compound; case; method; remark; D(0 K) [eV]
gas-phase dissociation Mo(NtBu)2(NMe2)⁺ → Mo(NtBu)(NMe2)⁺ + NtBu; -; ωB97M-V//ωB97X-D3(BJ); "not checked against measurements; a ground state's spin is unsure"; 4.54
gas-phase dissociation SiH3(iPr-amd)⁻ → SiH2(iPr-amd)⁻ (rearranged) + H; iPr-amd: N,N'-diisopropylacetamidinato; ωB97M-V//ωB97X-D3(BJ); "not checked against measurements; the ion is at best metastable; a dipole-bound anion wouldn't show in this basis"; 1.59
gas-phase dissociation CHF=CH⁺ (rearranged) → CHFC⁺ + H; parent molecule: 2-fluorovinyl radical; ωB97M-V//ωB97X-D3(BJ); not checked against measurements; 6.37
gas-phase dissociation Cu(dmap)⁻ → Cu⁻ + dmap; dmap: 1-dimethylamino-2-propoxo; ωB97M-V//ωB97X-D3(BJ); not checked against measurements; 2.40
the gas-phase dissociation Si(OMe)2(OEt)⁺ → Si(OMe)2⁺ + OEt; -; ωB97M-V//ωB97X-D3(BJ); "not checked against measurements; a structure keeps a stray imaginary mode"; 5.32
the gas-phase dissociation PH2Et⁺ → PHEt + H⁺; -; ωB97M-V//ωB97X-D3(BJ); not checked against measurements; 8.10
gas-phase dissociation TeHMe⁺ → TeMe + H⁺; -; ωB97M-V//ωB97X-D3(BJ); not checked against measurements; 7.77
gas-phase dissociation SiEt(OMe)2⁺ → Si(OMe)2 + C2H5⁺; -; ωB97M-V//ωB97X-D3(BJ); not checked against measurements; 3.63
F⁻ + CoF(OH) dissociation channel of isolated CoF2(OH)⁻; -; ωB97M-V//ωB97X-D3(BJ); not checked against measurements; 3.08
reaction Ru(CO)(PF3)⁺(g) → Ru(CO)(g) + PF3⁺(g); -; ωB97M-V//ωB97X-D3(BJ); not checked against measurements; 5.75
gas-phase dissociation Nb(NtBu)Br3⁻ → NbBr3 + NtBu⁻; -; ωB97M-V//ωB97X-D3(BJ); "not checked against measurements; the double hybrid and the other functionals disagree"; 7.21
the gas-phase dissociation CuCl(C2Me2)⁻ → CuCl⁻ + MeC≡CMe; C2Me2: 2-butyne; ωB97M-V//ωB97X-D3(BJ); not checked against measurements; 0.86
gas-phase dissociation RuMe2⁺ → RuMe + CH3⁺; -; ωB97M-V//ωB97X-D3(BJ); not checked against measurements; 4.65
gas-phase dissociation Ti(SMe)4⁺ (rearranged) → Ti(SMe)3⁺ + SMe; -; ωB97M-V//ωB97X-D3(BJ); not checked against measurements; 1.81
reaction Ru(CO)3(N2)⁺(g) → Ru(CO)2(N2)(g) + CO⁺(g); -; ωB97M-V//ωB97X-D3(BJ); "not checked against measurements; unsure, as CCSD(T) disagrees"; 8.77
the gas-phase dissociation Si(nPr)(OMe)3⁺ → Si(OMe)3 + nPr⁺ (rearranged); -; ωB97M-V//ωB97X-D3(BJ); not checked against measurements; 2.23